{"formula": "V₂SnHf₂Te₁₀", "sg": "P3̄m1, #164", "xc": "rVV10", "E_f [eV per atom]": -0.4}
{"formula": "Al₃Cu₄PtAg₂", "sg": "P3m1, #156", "xc": "MACE-MPA-0 (machine-learned potential)", "Hill shear modulus [GPa]": 10.37, "VRH Young's modulus [GPa]": 30.03, "elastic stiffness constant C11 [GPa]": 128.5, "elastic stiffness constant C12 [GPa]": 97.78, "elastic stiffness constant C13 [GPa]": 62.86, "elastic stiffness constant C33 [GPa]": 168.0}
{"formula": "Al₈N₂AsP₃Sb₂", "sg": "C2, #5", "xc": "r2SCANh", "calculated direct band gap [eV]": 1.717, "median optical excitation energy [eV]": 5.198}
{"formula": "Ni₃Pt₃Ge₄", "sg": "Cm, #8", "xc": "GGA-PBEsol", "E_f [eV per atom]": -0.4}
{"formula": "germanium(IV) sulfide", "sg": "I4̄2d, #122", "case": "+1% (100) biaxial strain", "xc": "GGA-PBEsol", "remark": "doubtful", "hole effective mass (harmonic mean over directions) [mₑ]": 0.578}
{"formula": "B₅N₃As₂", "sg": "Cm, #8", "case": "-1% (001) biaxial strain", "xc": "GFN1-xTB (tight binding)", "cell volume per atom [Å³/atom]": 8}
{"formula": "LiZrGe", "sg": "I4/mmm, #139", "xc": "SCAN", "calculated VBM–CBM gap [eV]": 0.0}
{"formula": "AlCu₂Co₂Ir", "sg": "Imm2, #44", "xc": "rMS-RPBEl", "remark": "doubtful: it includes the strain energy of another functional's geometry", "E_f [eV per atom]": 0.0}